1. CuMgO2 (I41/amd): DFT (r2SCAN) isochoric specific heat at 298 K 0.647 J/(g K)
2. eta-carbide Mo3Co3C: DFT (r2SCAN) mean linear thermal expansion (1000 K) 10.1 ppm/K, mean linear thermal expansion (1300 K) 10.2 ppm/K